According to rSCAN, a neutral missing silicon atom (site 3 of 5) in Sn₃Si₅CGe₇ in Cm (48-atom cell) has a mean density of states in a window of roughly ±0.4 eV centred on EF of 0.156 states/eV per atom.
According to DFT (PBEsol), Rb₂WClI₅ in I4mm has a mean density of states in a window of roughly ±0.4 eV centred on EF of 0.765 states/eV per atom and a maximum zone-centre vibrational frequency of the computational cell of 300.4 1/cm.
At the DFT (PBEsol) level, a neutral Sc vacancy (next to 1 Co, 4 Pd, 6 Sc and 3 Zn) in Sc4CoPd2Zn in R-3m (32-atom cell) shows a mean density of states in a window of roughly ±0.4 eV centred on EF of 0.627 states/eV per atom.
At the hybrid DFT (HSE06) level, Li substituting for Ga (5-fold site) in SrPtGa3 in C2/c (1 in 18) shows a mean density of states in a window of roughly ±0.4 eV centred on EF of 0.290 states/eV per atom.
According to vdW-DF-C09, lanthanum at the strontium position in Ba₃SrPt in R-3m (1 in 7) has a mean density of states in a window of roughly ±0.4 eV centred on EF of 0.742 states/eV per atom.
At the vdW-DF-cx level, barium at the lanthanum position (8-fold site) in La₄IrO₇ in C2/m (1 in 12) shows a mean density of states in a window of roughly ±0.4 eV centred on EF of 0.362 states/eV per atom.
At the DFT (PBEsol) level, silver at the iridium position (site 2 of 3) in WIr₂Rh in Amm2 (1 in 16) shows a mean density of states in a window of roughly ±0.4 eV centred on EF of 0.614 states/eV per atom.
At the DFT (PBEsol) level, Al substituting for Ge (site 2 of 3) in Y2Pt3NiGe4 in C222 (1 in 12) shows a mean density of states in a window of roughly ±0.4 eV centred on EF of 0.541 states/eV per atom.
At the MN15-L level, Cu₄Al₃ in R-3 shows a mean density of states in a window of roughly ±0.4 eV centred on EF of 0.168 states/eV per atom.
At the DFT (r2SCAN) level, a neutral Ga-on-Y antisite in YRuGa in P-6m2 (36-atom cell) shows a mean density of states in a window of roughly ±0.4 eV centred on EF of 0.597 states/eV per atom.
At the DFT (PBEsol) level, a neutral missing cobalt atom (6-fold site) in Hf₂Co₃Si₄ in P2₁/c (36-atom cell) shows a mean density of states in a window of roughly ±0.4 eV centred on EF of 0.495 states/eV per atom.
According to mBEEF, MgPt6Al in P4/mmm has a mean density of states in a window of roughly ±0.4 eV centred on EF of 0.629 states/eV per atom.
According to DFT (r2SCAN), tin at the antimony position in MgPt₇Sb₂P₂ in C2/m (1 in 8) has a mean density of states in a window of roughly ±0.4 eV centred on EF of 0.375 states/eV per atom.
At the HSE06+D3(BJ) level, Ta₈BiS₁₅ in R3m shows a mean density of states in a window of roughly ±0.4 eV centred on EF of 0.402 states/eV per atom.
According to vdW-DF2, a neutral missing zirconium atom in ZrAgZnSn in Pmmm (32-atom cell) has a mean density of states in a window of roughly ±0.4 eV centred on EF of 0.452 states/eV per atom.
At the optPBE-vdW level, Nb₂VAu₂ in I4/mmm shows a mean density of states in a window of roughly ±0.4 eV centred on EF of 0.742 states/eV per atom.
According to hybrid DFT (HSE06), Bi substituting for Hf in Hf2Ge in I4/mcm (1 in 16) has a mean density of states in a window of roughly ±0.4 eV centred on EF of 0.295 states/eV per atom.
According to hybrid DFT (HSE06), Mn substituting for Ni in Y2NiN2 in I4/mmm (1 in 5) has a mean density of states in a window of roughly ±0.4 eV centred on EF of 0.132 states/eV per atom, an electron spin polarization in an energy window around EF of -43.20 %, a net spin magnetization integrated over the cell of 3.321 μ_B and a largest single-site spin moment (m_max) of 3.514 μ_B.
According to DFT (r2SCAN), neutral silver on the zinc site (site 1 of 2) in AgCuZn₂ in I-4m2 (36-atom cell) has a mean density of states in a window of roughly ±0.4 eV centred on EF of 0.231 states/eV per atom.
According to DFT-LDA, Mn substituting for Ni (14-fold site) in ScNi5Al4 in P4/mmm (1 in 20) has a mean density of states in a window of roughly ±0.4 eV centred on EF of 0.514 states/eV per atom.
According to HISS, neutral sulfur on the selenium site (site 3 of 3) in Pt₃TeS₂Se₃ in Cm (27-atom cell) has a mean density of states in a window of roughly ±0.4 eV centred on EF of 0.050 states/eV per atom.
According to DFT (r2SCAN), hafnium at the scandium position (next to 12 Al, 3 La and 1 Sc) in LaSc₃Al₈ in Cm (1 in 9) has a mean density of states in a window of roughly ±0.4 eV centred on EF of 0.514 states/eV per atom.
According to SCAN, Ba₃Ti₄O₉ in R-3m has a mean density of states in a window of roughly ±0.4 eV centred on EF of 0.332 states/eV per atom, an electron spin polarization in an energy window around EF of 57.17 % and a largest single-site spin moment (m_max) of 0.847 μ_B.
According to DFT (PBEsol), Mn substituting for Pd in MoSi2-type Ti2Pd in I4/mmm (1 in 9) has a mean density of states in a window of roughly ±0.4 eV centred on EF of 0.813 states/eV per atom.
At the SOGGA11 level, silver at the indium position in PdAu₅In₂ in Pbam (1 in 8) shows a mean density of states in a window of roughly ±0.4 eV centred on EF of 0.344 states/eV per atom.
According to HSE12s, a neutral missing carbon atom (site 2 of 6) in TiMoSiC₃ in P3m1 (48-atom cell) has a mean density of states in a window of roughly ±0.4 eV centred on EF of 0.137 states/eV per atom.
According to r2SCAN-L, N substituting for C (next to 3 Hf and 3 Ti) in HfWTi2C4 in R-3m (1 in 16) (remark: doubtful: the cells may differ in a second way, such as a distortion that only some of them made, so their differences needn't come from the stated change) has a mean density of states in a window of roughly ±0.4 eV centred on EF of 0.239 states/eV per atom.
At the HSEsol level, a neutral Bi vacancy in SrBiAs in Cmcm (30-atom cell) (remark: doubtful: the cells may differ in a second way, such as a distortion that only some of them made, so their differences needn't come from the stated change) shows a mean density of states in a window of roughly ±0.4 eV centred on EF of 0.320 states/eV per atom.
At the optPBE-vdW level, Si substituting for C in Ti3AlC in Cmcm (1 in 6) shows a mean density of states in a window of roughly ±0.4 eV centred on EF of 0.721 states/eV per atom.
At the DFT (PBEsol) level, the neutral strontium self-interstitial in BaSrMn₂O₅ in P4/mmm (36-atom cell) (remark: not the ground state) shows a mean density of states in a window of roughly ±0.4 eV centred on EF of 0.252 states/eV per atom, an electron spin polarization in an energy window around EF of 28.31 %, a net spin magnetization integrated over the cell of 33.14 μ_B and a largest single-site spin moment (m_max) of 3.340 μ_B.
According to DFT (r2SCAN), a neutral Ba interstitial in BaAlGe in P63/mmc (48-atom cell) has a mean density of states in a window of roughly ±0.4 eV centred on EF of 0.389 states/eV per atom.
According to TM, LiUFe4P4 in Cmmm (remark: doubtful: the cells may be in different spin or electronic states, so their differences needn't come from the stated change) has a mean density of states in a window of roughly ±0.4 eV centred on EF of 0.745 states/eV per atom.